Calculated properties

| formula | space group | functional | ρ [g/cm3] | E_hull (compound itself excluded from the hull) [meV/atom] | electronic density of states at the Fermi level N(EF) [per eV per atom] |
|---|---|---|---|---|---|
| Y4As3 | I-43d | r²SCAN+D4 | 5.86 | 101 | 0.91 |